Simulation summary

Q: What does MVS give for Y₆AgIn₅ in #65 (+1.6% [001] uniaxial strain)?
A: The density of states within about 0.4 eV of the Fermi level is 0.497 states/eV per atom.

Q: What does r2SCAN-L give for Hg₃CdS₂Se₂ in #166?
A: The density of states within about 0.2 eV of the Fermi level is 0.443 states/eV per atom.

Task: estimate the GGA-PBEsol result for PbGeSO₆ in #149.
Answer: bulk modulus 132 GPa

Q: What does HSE06@PBE give for Ga2Al4P5As in Cm (+2% biaxial strain in the (001) plane)?
A: The calculated band gap is 2.02 eV.

Q: What does SevenNet-0 (machine-learned potential) give for PdCo₃Ni₃ in #160?
A: The lowest optical phonon at the zone centre (negative if imaginary) is 45.70 cm⁻¹.

Q: What does r²SCAN give for TiTa₃B₄ in #25 (-2.4% [001] uniaxial strain)?
A: The density of states within about 0.2 eV of the Fermi level is 0.237 states/eV per atom, the energy relative to the unstrained cell is 10.93 meV/atom and the uniaxial stress, positive in tension is -13.48 GPa.

Task: estimate the r²SCAN result for NaGaS2 in I-42d.
Answer: volume 22.9 Å³ per atom

Q: What does r²SCAN give for Zn₂TaN₃ in #12?
A: The volume is 10.5 Å³ per atom.

Q: What does r²SCAN give for NbCo₄Mo in #12?
A: The longitudinal speed of sound in a polycrystal is 5.669 km/s, the transverse speed of sound in a polycrystal is 2.828 km/s and the elastic Debye temperature is 404.3 K.

Q: What does PET-OMAD-S (machine-learned potential) give for Ge₂Sn₄Se₅Te in #156?
A: The shear modulus (Hill average) is 16.99 GPa, the Young's modulus (Hill average) is 44.84 GPa, the elastic constant C11 is 76.21 GPa, the elastic constant C12 is 22.35 GPa, the elastic constant C13 is 32.98 GPa and the elastic constant C33 is 48.71 GPa.

Task: estimate the rVV10 result for C₁₆H₂₈CuN₂O₂ in #15 (biaxial ε_∥ = -1.5%, (100) plane).
Answer: largest spin moment on one atom 0.540 μB, energy relative to the unstrained cell -0.041 meV/atom and mean in-plane stress, positive in tension -0.185 GPa

Task: estimate the HSE12 result for Co3AgAl4 in P3m1.
Answer: calculated band gap 0.00 eV

Task: estimate the MN15 result for SrAg₂SnS₃Se in #4.
Answer: onset of strong absorption (10 per μm) 4.211 eV, reflectance at 589 nm 16.52 %, refractive index at 589 nm 2.370, extinction coefficient at 589 nm 0.000, refractive index at 193 nm 2.595 and extinction coefficient at 193 nm 1.289

Q: What does HSE give for Co₂Cu₇ in #162?
A: The volume is 12.2 Å³ per atom.

Q: What does r²SCAN give for Ba₃Mn₂O₅ in #71?
A: The density is 6.074 g/cm³, the mean distance to the nearest neighbour is 2.195 Å, the lattice constant a is 3.896 Å, the lattice constant b is 3.997 Å, the lattice constant c is 21.13 Å and the mean distance from the Mn site to its 4 nearest neighbours is 1.978 Å.

Q: What does DD-r2SCANH give for tetradymite-type Bi2Te2Se in R-3m (+0.75% uniaxial strain along [1-100])?
A: The calculated smallest direct gap is 0.619 eV.
Experimentally, unstrained Bi2Te2Se (R-3m) has a band gap of 0.3 eV.

Q: What does SOGGA11 give for Ta₅Cu in #12 (cell parameters taken from Mo₅Cu)?
A: The calculated band gap is 0.00 eV.

Q: What does MACE-MPA-0 (machine-learned potential) give for Fe₃In₂B₂ in #65 (remark: without LO-TO splitting)?
A: The highest zone-center phonon frequency is 876 cm⁻¹.

Q: What does HSE12s give for Rh₂Al₃ in #164 (remark: doubtful: it includes the strain energy of another functional's geometry)?
A: The energy relative to the I4/mmm structure is 54.08 meV/atom.

Q: What does SOGGA give for Zr₆C in #162?
A: The density of states within about 0.2 eV of the Fermi level is 0.951 states/eV per atom.

Task: estimate the r²SCAN result for MgMn3Te4 in P-43m (remark: not the ground state).
Answer: volume 32.8 Å³ per atom

Q: What does GGA-PBEsol give for Sr3NbN3 in Cmcm?
A: The volume is 19.6 Å³ per atom.

Task: estimate the r²SCAN result for PbMgSSe in #166 (R3m ordering, 12% unlike pairs).
Answer: calculated band gap 0.20 eV

Task: estimate the optB88-vdW result for C₄H₁₀Te in #1.
Answer: hole mass (harmonic mean over directions) 3.718 m_e

Q: What does DFT-LDA give for LaZnSi in #187?
A: The volume is 21.4 Å³ per atom.

Task: estimate the AM05 result for CrPt₂In in #123.
Answer: largest spin moment on one atom 3.675 μB

Q: What does GAM give for Si₇GeSn₆ in #44 (under 2 GPa)?
A: The volume is 26.1 Å³ per atom.

Task: estimate the MACE-MPA-0 (machine-learned potential) result for Cd₇S₅Se₂ in #12.
Answer: shear modulus (Hill average) 29.19 GPa, Young's modulus (Hill average) 76.11 GPa, Poisson's ratio (Hill average) 0.304, longitudinal speed of sound in a polycrystal 4.141 km/s, transverse speed of sound in a polycrystal 2.198 km/s and elastic Debye temperature 262.2 K

Task: estimate the WC result for TaW₂CN₂ in #156 (remark: doubtful: it includes the strain energy of another functional's geometry).
Answer: formation energy -0.55 eV per atom

Q: What does GGA-PBEsol give for Sc₄IrNi₂Zn in #166 (-1% [11̄00] uniaxial strain)?
A: The density of states within about 0.2 eV of the Fermi level is 0.619 states/eV per atom, the energy relative to the unstrained cell is 0.740 meV/atom and the uniaxial stress, positive in tension is -1.433 GPa.

Task: estimate the HSE12 result for TiNi₅Cu₂ in #139 (+1.6% (001) biaxial strain, out-of-plane dimension fixed).
Answer: calculated band gap 0.00 eV

Q: What does GGA-PBEsol give for UNi2P2O10 in P-1 (remark: without LO-TO splitting)?
A: The highest zone-center phonon frequency is 1048 cm⁻¹.